Simulation summary

interstitial Au in amorphous As₂Se₃, q = 0, ensemble mean over amorphous models, lowest-energy site in each by r2SCAN (remark: this method missed its lab check; a learned potential made the glass; the guest binds to a flaw of the glass in some cells; charge or spin leaves the guest in some cells) → distance from Au to its nearest atom 2.45 Å